| Crystal | Space group | Theory | Electronic density of states near the Fermi level (within about 0.2 eV) [states/eV per atom] |
|---|---|---|---|
| intermetallic Mg<sub>2</sub>AgZn<sub>3</sub> | R-3m | AM05 | 0.273 |